* Mo2SSeTe2 in P1, I atom occupying a Se lattice site (I_{Se}), substituted fraction x = 1/6: r²SCAN (remark: doubtful: it includes the strain energy of another functional's geometry) substitution energy 1.8 eV
* Ca-Rh-Al compound CaRhAl5 in P4/mmm, Na atom occupying a Ca lattice site (Na_{Ca}), substituted fraction x = 1/4: r²SCAN substitution energy 1.5 eV
* Sn2Si2Ge3 in Cm, Sb atom occupying a Si lattice site (Sb_{Si}) (site 2 of 4), substituted fraction x = 1/12: PET-OMAD-S (machine-learned potential) substitution energy 0.3 eV
* molybdenum copper telluride (MoCu3Te4) in P-43m, P atom occupying a Te lattice site (P_{Te}), substituted fraction x = 1/16: HSE substitution energy -0.5 eV
* L12 Co3Ta in Pm-3m, Al atom occupying a Ta lattice site (Al_{Ta}), substituted fraction x = 1/8: HSE (remark: doubtful: it includes the strain energy of another functional's geometry) substitution energy 0.1 eV
* hafnium titanium niobium nitride (HfTi5Nb2N8) in I4/mmm, Mo atom occupying a Ti lattice site (Mo_{Ti}) (site 1 of 2), substituted fraction x = 1/10: vdW-DF-cx (remark: doubtful: it includes the strain energy of another functional's geometry) substitution energy 3.0 eV
* zinc-blende boron nitride, Sn atom occupying a B lattice site (Sn_{B}), substituted fraction x = 1/27: HSE (remark: doubtful: it includes the strain energy of another functional's geometry) substitution energy 14.0 eV
* B20 RuGe in P213, Cu substituting for Ru, 1 in 16: r²SCAN substitution energy 0.8 eV
* Co-Ni compound CoNi5 in Cmmm, Au atom occupying a Ni lattice site (Au_{Ni}) (site 2 of 3), substituted fraction x = 1/30: r²SCAN substitution energy 0.7 eV
* Ti2Ag in I4/mmm, Y substituting for Ag, 1 in 9: HSE substitution energy 1.5 eV
* tantalum iridium silicide (TaIrSi) in Pnma, Ti atom occupying a Ta lattice site (Ti_{Ta}), substituted fraction x = 1/8: HSE (remark: doubtful: it includes the strain energy of another functional's geometry) substitution energy -0.5 eV
* SrAuAg2 in R3m, Mg substituting for Ag (10-fold site), 1 in 16: PET-OMat-S (machine-learned potential) substitution energy -0.1 eV
* RhTi2 in I4/mmm, K-on-Ti substitution, 1 in 18: r²SCAN substitution energy 5.9 eV
* Sc-Ru-Pt-Sn compound ScRuPtSn in I-4m2, Sb atom occupying a Sn lattice site (Sb_{Sn}), substituted fraction x = 1/8: r²SCAN substitution energy 0.3 eV
* antiperovskite PdCo3N, Ni atom occupying a Pd lattice site (Ni_{Pd}), substituted fraction x = 1/8: GGA-PBEsol substitution energy 0.2 eV
* Pb2SSe in Pm, P atom occupying a S lattice site (P_{S}) (site 1 of 3), substituted fraction x = 1/12: LDA (remark: doubtful: it includes the strain energy of another functional's geometry) substitution energy 1.5 eV